Relaxed structures from a DFT study of the Ga vacancy at the perfect screw dislocation in GaAs (F-43m)

They can include metastable forms and reference structures, such as a clean host or a free molecule. Learned potentials proposed many of the starting structures, and made any amorphous part.

The defect in the dipole's cell (As288Ga287, net moment 1 μB), relaxed in r2SCAN:
575
Lattice="21.2493 -19.6576 2.0034 20.655 19.6576 -2.0062 0 0 16.0337" pbc="T T T"
Ga 30.109 10.237 -0.983
As 27.779 9.467 -0.765
Ga 13.838 6.893 -0.67
As 13.84 9.348 -0.738
As 25.469 6.19 -0.563
Ga 16.153 10.183 -0.593
Ga 23.126 10.261 -0.571
As 16.147 12.639 -0.556
Ga 25.431 13.556 -0.599
As 18.513 6.127 -0.499
Ga 20.825 6.967 -0.484
As 20.812 9.422 -0.529
As 23.114 12.718 -0.51
Ga 18.457 13.478 -0.473
Ga 18.545 3.675 -0.35
As 18.429 15.932 -0.326
Ga 20.73 16.784 -0.298
Ga 16.436 0.384 -0.034
Ga 23.297 0.448 -0.011
Ga 40.707 0.4 0.031
As 20.65 19.233 -0.032
Ga 5.785 0.482 0.111
As 25.718 -3.645 0.411
Ga 14.126 -2.952 0.385
As 5.685 2.921 0.385
Ga 35.964 3.609 0.413
Ga 28.055 -2.85 0.534
As 33.647 2.755 0.585
Ga 8.002 3.694 0.623
As 11.856 -3.879 0.693
As 8.007 6.16 0.738
Ga 11.813 -6.295 0.769
As 30.395 -6.947 0.855
Ga 31.293 6.955 0.895
As 10.332 9.401 0.992
As 31.294 9.413 0.968
As 9.461 -6.966 1.112
Ga 10.327 6.94 1.069
Ga 32.688 -6.106 1.214
As 28.958 6.227 1.191
Ga 12.659 10.186 1.213
As 32.634 -3.609 1.338
As 12.729 2.786 1.336
Ga 26.619 10.276 1.285
Ga 29 3.799 1.382
As 15.018 6.094 1.38
As 17.323 9.382 1.428
As 24.298 9.455 1.418
As 26.617 12.739 1.357
Ga 14.97 13.464 1.429
Ga 7.041 -2.768 1.524
Ga 15.033 3.636 1.528
As 21.994 6.158 1.529
Ga 17.332 6.926 1.481
Ga 24.306 6.999 1.454
Ga 19.636 10.22 1.476
As 19.622 12.675 1.525
Ga 21.933 13.515 1.518
As 4.739 -3.641 1.58
Ga 34.983 -2.906 1.586
As 26.681 2.943 1.598
As 10.715 -0.567 1.663
As 19.718 2.854 1.69
Ga 22.02 3.704 1.677
As 21.895 15.968 1.676
As 34.793 -0.47 1.944
Ga 12.95 0.371 1.924
As 17.515 -0.449 2.034
As 24.481 -0.374 2.045
Ga 2.275 0.437 2.002
Ga 19.81 0.408 1.986
Ga 37.147 0.373 2.021
As 6.957 -0.333 2.094
Ga 26.794 0.518 2.05
As 19.997 -16.807 2.289
Ga 22.302 -15.955 2.306
As 22.217 -3.678 2.303
Ga 17.576 -2.901 2.282
As 22.278 -13.501 2.444
As 19.928 -6.981 2.447
As 15.274 -3.749 2.407
Ga 24.526 -2.825 2.357
As 37.142 2.816 2.377
Ga 4.529 3.729 2.407
Ga 17.62 -12.742 2.486
Ga 24.59 -12.665 2.52
As 17.618 -10.282 2.54
Ga 19.933 -9.44 2.493
Ga 15.281 -6.203 2.539
Ga 22.24 -6.137 2.455
As 15.303 -13.583 2.579
As 24.589 -10.207 2.552
As 26.906 -6.911 2.62
Ga 10.613 -2.913 2.613
Ga 26.902 -9.366 2.688
As 29.258 -3.635 2.665
As 9.176 3.012 2.725
Ga 32.333 3.601 2.742
Ga 12.967 -9.475 2.752
As 12.971 -7.025 2.77
Ga 29.235 -6.101 2.804
As 32.462 6.075 2.819
Ga 30.113 10.242 3.029
Ga 9.076 0.607 3.069
As 30.131 2.566 3.098
As 11.522 6.109 3.142
As 33.907 -7.017 3.199
Ga 8.29 -6.1 3.182
Ga 11.525 3.642 3.235
Ga 13.839 6.922 3.34
Ga 27.801 6.987 3.258
As 13.828 9.385 3.268
As 27.788 9.449 3.255
As 8.315 -3.629 3.359
Ga 31.51 -2.745 3.429
As 25.475 6.186 3.447
Ga 16.148 10.196 3.413
Ga 23.121 10.254 3.438
As 16.137 12.653 3.445
Ga 25.426 13.547 3.401
As 18.505 6.116 3.508
Ga 20.817 6.959 3.523
As 20.807 9.415 3.478
As 23.111 12.71 3.495
Ga 18.45 13.488 3.534
As 36.196 -3.739 3.564
Ga 3.542 -2.835 3.644
As 16.222 2.813 3.592
Ga 25.491 3.73 3.598
Ga 38.501 -2.903 3.692
As 23.188 2.889 3.7
Ga 18.533 3.66 3.657
As 18.417 15.943 3.679
Ga 20.72 16.792 3.711
As 38.427 -0.452 3.94
As 3.383 -0.395 3.986
As 20.985 -0.421 4.008
Ga 16.273 0.374 3.976
Ga 23.269 0.441 3.987
Ga 40.725 0.402 3.995
As 20.627 19.24 3.983
As 13.944 -0.481 4.074
As 28.037 -0.358 4.067
Ga 5.652 0.438 4.074
Ga 33.666 0.365 4.093
As 23.474 -16.773 4.285
Ga 18.805 -16.003 4.321
As 18.742 -3.725 4.3
Ga 21.044 -2.871 4.275
Ga 18.76 -6.18 4.444
As 25.685 -3.655 4.421
Ga 14.081 -2.925 4.392
As 5.707 2.906 4.394
Ga 35.948 3.63 4.44
As 18.79 -13.545 4.469
As 25.758 -13.476 4.53
Ga 21.104 -12.702 4.456
As 21.098 -10.244 4.5
Ga 23.413 -9.406 4.54
As 16.451 -7.023 4.528
As 23.405 -6.947 4.486
Ga 27.991 -2.793 4.521
As 31.311 -0.406 4.478
Ga 14.127 -12.778 4.631
Ga 16.449 -9.48 4.561
Ga 25.722 -6.113 4.581
As 33.635 2.801 4.616
Ga 28.072 -12.657 4.704
As 14.138 -10.321 4.704
As 28.074 -10.205 4.714
As 11.746 -3.662 4.679
Ga 7.996 3.831 4.683
Ga 11.759 -6.148 4.77
As 7.986 6.253 4.762
Ga 30.4 -9.424 4.945
As 30.407 -6.97 4.866
Ga 31.271 6.918 4.88
As 10.337 9.411 5.002
As 31.284 9.385 4.972
As 9.451 -6.949 5.129
Ga 10.332 6.954 5.077
Ga 32.752 -6.269 5.194
Ga 29.04 3.546 5.151
As 28.979 6.061 5.181
As 32.787 -3.849 5.269
Ga 12.662 10.189 5.253
Ga 26.609 10.28 5.282
As 12.723 2.735 5.374
As 15.011 6.077 5.383
As 17.32 9.38 5.43
As 24.293 9.45 5.425
As 26.601 12.735 5.365
Ga 7.059 -2.811 5.498
Ga 15.03 3.612 5.543
As 21.989 6.158 5.535
Ga 17.327 6.92 5.487
Ga 24.301 6.993 5.455
Ga 19.635 10.22 5.481
As 19.625 12.677 5.527
Ga 14.975 13.452 5.45
Ga 21.938 13.521 5.522
As 4.745 -3.657 5.58
Ga 35.053 -2.939 5.592
As 26.677 2.897 5.586
Ga 9.041 0.554 5.676
As 19.713 2.853 5.695
Ga 22.015 3.704 5.679
As 21.906 15.977 5.676
As 35.07 -0.489 5.898
Ga 26.721 0.453 5.923
As 17.512 -0.458 5.979
As 6.831 -0.39 6.025
As 24.419 -0.395 6.025
Ga 2.269 0.438 6.043
Ga 19.797 0.404 5.958
Ga 37.327 0.382 5.995
Ga 12.856 0.33 6.137
As 19.993 -16.809 6.287
Ga 22.298 -15.963 6.305
As 22.203 -3.689 6.319
Ga 17.564 -2.907 6.276
As 22.279 -13.508 6.449
As 15.264 -3.761 6.386
Ga 24.506 -2.835 6.367
As 37.173 2.814 6.371
Ga 4.526 3.727 6.387
Ga 17.617 -12.737 6.497
Ga 24.591 -12.668 6.528
Ga 19.929 -9.441 6.505
As 19.922 -6.985 6.46
Ga 15.275 -6.216 6.533
Ga 22.233 -6.144 6.468
As 15.302 -13.57 6.602
As 17.616 -10.28 6.554
As 24.583 -10.214 6.56
As 26.895 -6.941 6.624
As 29.225 -3.681 6.631
Ga 12.954 -9.49 6.724
Ga 26.902 -9.396 6.691
As 12.958 -7.032 6.715
As 9.171 2.868 6.657
Ga 29.217 -6.131 6.804
Ga 10.611 -3.014 6.826
Ga 32.416 3.628 6.753
As 32.451 6.098 6.833
As 31.66 -0.645 6.986
Ga 30.105 10.227 7.026
As 10.7 -0.589 7.086
As 11.507 6.101 7.146
Ga 8.268 -6.109 7.201
Ga 31.57 -3.056 7.197
Ga 11.48 3.639 7.21
Ga 27.794 6.972 7.19
As 27.783 9.433 7.231
As 33.908 -7.015 7.262
As 30.109 2.828 7.269
Ga 13.839 6.892 7.346
As 13.84 9.346 7.275
As 8.272 -3.651 7.398
As 25.474 6.173 7.442
Ga 16.153 10.182 7.423
Ga 23.123 10.263 7.442
Ga 25.428 13.559 7.412
As 18.511 6.127 7.517
Ga 20.822 6.968 7.529
As 20.808 9.424 7.486
As 16.149 12.638 7.456
As 23.111 12.72 7.505
Ga 18.458 13.479 7.542
As 36.211 -3.752 7.597
Ga 3.556 -2.825 7.644
As 16.244 2.819 7.609
Ga 25.504 3.718 7.585
Ga 38.509 -2.904 7.714
As 23.189 2.888 7.699
Ga 18.542 3.674 7.664
As 18.433 15.934 7.688
Ga 20.734 16.786 7.717
Ga 33.802 0.318 7.871
As 38.432 -0.456 7.99
As 3.479 -0.381 7.999
As 20.936 -0.419 8.012
As 27.783 -0.402 8.02
Ga 16.436 0.383 7.979
Ga 23.229 0.441 7.976
Ga 40.718 0.403 8.025
As 20.649 19.236 7.976
As 14.194 -0.503 8.062
Ga 5.784 0.482 8.127
As 23.468 -16.769 8.294
Ga 18.821 -15.991 8.327
As 18.721 -3.72 8.307
Ga 21.022 -2.868 8.282
Ga 30.004 0.537 8.326
As 25.696 -3.666 8.425
Ga 14.125 -2.954 8.401
As 5.685 2.921 8.401
Ga 35.969 3.609 8.434
As 18.799 -13.539 8.474
As 25.76 -13.475 8.541
Ga 21.11 -12.699 8.461
As 21.102 -10.245 8.507
Ga 23.415 -9.407 8.549
As 16.437 -7.015 8.538
As 23.405 -6.953 8.494
Ga 18.748 -6.176 8.453
Ga 28.009 -2.818 8.517
Ga 14.118 -12.75 8.644
Ga 16.441 -9.473 8.571
Ga 25.719 -6.118 8.585
As 33.664 2.735 8.597
Ga 8.002 3.692 8.64
Ga 28.068 -12.637 8.749
As 14.12 -10.286 8.714
As 28.074 -10.189 8.74
As 11.855 -3.883 8.709
Ga 11.81 -6.3 8.784
As 8.007 6.158 8.756
As 30.405 -6.959 8.875
Ga 31.287 6.957 8.895
Ga 30.407 -9.42 8.96
As 10.335 9.395 9.011
As 31.29 9.415 8.984
As 9.459 -6.974 9.127
Ga 10.328 6.935 9.088
Ga 32.72 -6.174 9.228
Ga 28.961 3.818 9.241
As 28.944 6.244 9.196
Ga 12.667 10.165 9.238
As 32.716 -3.7 9.322
Ga 26.62 10.274 9.275
As 12.73 2.785 9.354
As 15.017 6.095 9.399
As 17.322 9.382 9.446
As 24.298 9.454 9.427
As 26.617 12.737 9.362
Ga 7.039 -2.768 9.54
Ga 15.034 3.636 9.546
As 21.994 6.158 9.54
Ga 17.333 6.926 9.498
Ga 24.308 6.997 9.451
Ga 19.635 10.22 9.493
As 19.62 12.676 9.543
Ga 14.98 13.446 9.452
Ga 21.931 13.517 9.535
As 4.736 -3.639 9.595
Ga 35.041 -2.933 9.601
As 26.671 2.905 9.593
As 10.717 -0.567 9.68
As 19.717 2.854 9.706
Ga 22.02 3.703 9.683
As 21.892 15.97 9.695
As 34.926 -0.485 9.906
Ga 12.953 0.37 9.941
As 24.354 -0.396 10.031
Ga 2.274 0.438 10.015
Ga 19.8 0.409 10.006
Ga 26.623 0.443 9.961
Ga 37.239 0.377 10.01
As 17.509 -0.45 10.053
As 6.954 -0.333 10.111
As 20.001 -16.805 10.296
Ga 22.305 -15.953 10.318
As 22.197 -3.692 10.318
Ga 17.573 -2.902 10.301
As 15.272 -3.749 10.424
Ga 24.497 -2.838 10.36
As 37.176 2.818 10.382
Ga 4.529 3.729 10.422
As 22.28 -13.5 10.458
Ga 17.62 -12.743 10.502
Ga 24.591 -12.664 10.535
Ga 19.929 -9.444 10.51
As 19.92 -6.988 10.463
Ga 22.229 -6.145 10.471
As 15.305 -13.583 10.596
As 17.616 -10.284 10.556
As 24.589 -10.206 10.568
As 26.908 -6.91 10.634
Ga 15.279 -6.203 10.556
Ga 10.614 -2.914 10.628
Ga 26.903 -9.366 10.704
As 29.266 -3.634 10.651
As 9.175 3.011 10.742
Ga 32.48 3.652 10.717
Ga 12.964 -9.474 10.768
As 12.969 -7.024 10.786
Ga 29.238 -6.105 10.817
As 32.479 6.115 10.83
Ga 30.037 0.621 10.893
Ga 30.115 10.255 11.039
Ga 9.075 0.606 11.086
As 33.921 -7.044 11.23
Ga 8.289 -6.1 11.194
As 30.131 3.029 11.219
As 11.523 6.107 11.161
Ga 27.774 7.035 11.239
Ga 11.525 3.64 11.253
As 13.829 9.381 11.298
As 27.782 9.483 11.26
As 8.315 -3.629 11.373
Ga 31.575 -2.946 11.363
Ga 13.841 6.919 11.363
Ga 16.15 10.192 11.435
Ga 25.429 13.544 11.413
As 18.507 6.116 11.526
As 25.469 6.196 11.454
Ga 20.82 6.959 11.537
As 20.809 9.415 11.494
Ga 23.124 10.253 11.45
As 16.138 12.648 11.474
As 23.112 12.709 11.51
As 36.219 -3.756 11.592
As 16.225 2.814 11.611
Ga 25.489 3.742 11.57
Ga 18.45 13.486 11.557
Ga 38.52 -2.906 11.714
Ga 3.54 -2.834 11.662
As 23.189 2.894 11.711
Ga 18.537 3.66 11.675
As 18.415 15.941 11.71
Ga 20.718 16.791 11.735
As 38.456 -0.454 11.962
As 3.377 -0.394 12.005
As 20.972 -0.42 12.036
As 27.942 -0.322 11.951
Ga 16.279 0.376 12
Ga 23.247 0.448 12.007
Ga 33.953 0.377 12.037
Ga 40.747 0.404 12.016
As 20.623 19.24 12.016
As 13.949 -0.478 12.095
Ga 5.647 0.438 12.091
As 31.724 -0.577 12.226
As 23.475 -16.771 12.299
Ga 18.829 -15.995 12.334
As 18.743 -3.722 12.319
Ga 21.044 -2.87 12.295
As 25.697 -3.639 12.423
Ga 14.083 -2.923 12.41
As 5.705 2.907 12.411
Ga 36.008 3.644 12.449
As 18.8 -13.539 12.483
As 25.758 -13.475 12.547
Ga 21.112 -12.696 12.472
As 21.103 -10.238 12.516
As 16.454 -7.016 12.545
As 23.411 -6.94 12.5
Ga 18.763 -6.176 12.462
Ga 27.996 -2.764 12.486
Ga 14.148 -12.755 12.644
Ga 16.458 -9.471 12.578
Ga 23.418 -9.399 12.556
Ga 25.727 -6.1 12.592
As 33.707 2.792 12.6
Ga 28.072 -12.657 12.721
As 14.147 -10.304 12.721
As 28.073 -10.205 12.731
As 11.748 -3.657 12.695
Ga 7.995 3.831 12.7
Ga 11.761 -6.142 12.786
As 7.985 6.253 12.779
As 30.408 -6.973 12.882
Ga 31.296 6.958 12.897
Ga 30.399 -9.428 12.962
As 10.335 9.412 13.02
As 31.292 9.415 12.987
As 9.453 -6.94 13.144
Ga 10.332 6.954 13.094
Ga 32.76 -6.303 13.225
As 28.954 6.234 13.209
As 32.798 -3.885 13.305
Ga 28.93 3.799 13.252
Ga 12.658 10.193 13.281
Ga 26.607 10.287 13.303
As 12.723 2.736 13.392
As 15.014 6.075 13.404
As 24.294 9.452 13.441
As 26.602 12.74 13.383
Ga 7.06 -2.811 13.513
Ga 17.33 6.919 13.506
Ga 24.302 6.996 13.471
As 17.323 9.378 13.451
Ga 19.639 10.218 13.499
As 19.628 12.675 13.546
Ga 14.969 13.453 13.476
Ga 21.941 13.519 13.54
As 4.745 -3.659 13.594
Ga 35.069 -2.959 13.612
As 26.65 2.947 13.6
Ga 15.032 3.611 13.562
As 21.991 6.159 13.553
Ga 9.039 0.554 13.692
As 19.72 2.854 13.715
Ga 22.023 3.706 13.696
As 21.907 15.975 13.696
As 35.139 -0.503 13.946
Ga 26.729 0.507 13.901
As 17.522 -0.454 14.007
As 6.829 -0.39 14.041
As 24.448 -0.379 14.035
Ga 19.81 0.407 13.994
Ga 37.383 0.38 14.034
Ga 2.267 0.437 14.068
Ga 12.856 0.331 14.156
As 20.005 -16.806 14.305
Ga 22.306 -15.959 14.324
As 22.221 -3.676 14.335
Ga 17.57 -2.902 14.296
As 15.27 -3.754 14.405
Ga 24.529 -2.827 14.38
As 37.194 2.815 14.393
Ga 4.526 3.727 14.406
As 22.283 -13.504 14.466
Ga 17.634 -12.727 14.513
Ga 24.594 -12.664 14.545
Ga 19.938 -9.433 14.521
As 19.931 -6.976 14.477
Ga 22.243 -6.133 14.483
As 15.321 -13.558 14.614
As 17.626 -10.27 14.57
As 24.586 -10.209 14.576
As 26.896 -6.931 14.636
Ga 15.281 -6.207 14.551
As 29.21 -3.662 14.624
Ga 12.965 -9.472 14.74
Ga 26.904 -9.389 14.707
As 12.963 -7.018 14.733
As 9.17 2.868 14.674
Ga 32.511 3.657 14.714
Ga 29.217 -6.123 14.815
Ga 10.612 -3.012 14.843
As 31.707 -0.609 14.761
As 32.468 6.12 14.842
As 10.699 -0.588 15.103
Ga 8.269 -6.106 15.218
Ga 31.537 -3.034 15.186
As 30.132 3.065 15.238
Ga 11.479 3.64 15.227
As 11.507 6.102 15.162
As 33.898 -7.008 15.305
Ga 27.776 7.02 15.259
As 8.273 -3.649 15.415
Ga 29.819 0.712 15.426
As 36.192 -3.752 15.637
As 16.246 2.819 15.626
Ga 25.493 3.738 15.623
Ga 38.494 -2.903 15.742
Ga 3.558 -2.829 15.662
As 23.193 2.891 15.725
Ga 33.822 0.375 15.867
As 3.48 -0.384 16.019
As 20.985 -0.41 16.044
As 14.194 -0.501 16.08
As 38.417 -0.458 16.052
As 27.814 -0.393 16.058
As 23.468 -16.769 16.315
Ga 18.836 -15.986 16.347
As 18.736 -3.712 16.325
Ga 21.041 -2.861 16.301
As 18.807 -13.534 16.493
Ga 21.117 -12.694 16.479
As 21.108 -10.238 16.524
As 23.416 -6.941 16.51
Ga 18.758 -6.169 16.47
As 25.76 -13.474 16.559
Ga 16.451 -9.464 16.588
Ga 23.421 -9.399 16.566
As 16.445 -7.007 16.555
Ga 25.731 -6.106 16.604
Ga 14.138 -12.735 16.656
As 14.129 -10.273 16.729
Ga 28.068 -12.634 16.765
As 28.073 -10.184 16.756
Ga 30.406 -9.412 16.974
